DFT results

Calculations on a (010) slab of Mg2FeRu3Os2Si8 [P-1, triclinic] with r2SCAN+rVV10 (remark: about 0.6 eV less on a face of like energy) yield a depth of the valence band maximum below the vacuum level in semilocal DFT of 4.36 eV and an electron affinity at the semilocal level of 4.05 eV.
With r²SCAN, we obtain for He at an interstitial site in cadmium metatantalate (CdTa2O6) [P4_2/mnm, tetragonal] a single-atom helium binding energy in the host of -1.08 eV, a partial atomic volume of a single added He atom of 1.5 Å³ and a He-induced change in net cell magnetic moment (one atom added) of 0.00 μB.
With HSE06, as a correction to r2SCAN+rVV10, we obtain for a (0001) slab of LaTh2ON3 [R-3m, rhombohedral] an ionisation energy calculated with HSE06 of 4.01 eV and an electron affinity χ calculated with HSE06 of 1.74 eV.
With r²SCAN, we obtain for Hf2B2O7 [P-1] a mass per unit volume of 8.15 g/cc, an E_compound − E_competing phases of 68 meV per atom and an atomization energy per atom of 7.27 eV atom⁻¹.
Calculations on SrLaAlTiO6 [P4bm, tetragonal] with r²SCAN yield an E_compound − E_competing phases of 8 meV per atom.
With band alignment in G0W0 (on r2SCAN's bands), we obtain for a (100) slab of RbTaNb2O8 [C2/c, monoclinic] an ionisation potential of the most stable crystal face from one-shot GW of 4.75 eV and an EA (G0W0) of -0.86 eV.
With r²SCAN, we obtain for La2ScAlO6 [R-3, rhombohedral] a magnetic moment per atom of 0.00 μB per atom.
With r2SCAN, with faces that a learned potential relaxed and DFT didn't, we obtain for CaHgO2 [R-3m, rhombohedral] (face: (0 0 1)) an energy of formation of a 5 nm nanocrystal based on surface slabs optimised with an ML potential instead of DFT of -1.825 eV atom⁻¹.
With HSE06, we obtain for Sr4LaAsSe4 [I4/m, tetragonal] a calculated minimum direct energy gap of 1.60 eV and a calculated electronic band gap E_g with SOC included of 1.56 eV.
With DD-RSH-CAM with spin-orbit coupling, we obtain for Sc4Se3SCl4 [P21/m] a calculated bandgap of 3.03 eV.
With HSE06, we obtain for Ac4SiP2Se [P4/mmm, tetragonal] a calculated bandgap of 0.00 eV.
With r²SCAN, we obtain for KCu6O8 [Pmmm] a bulk modulus B_0 of 67 GPa.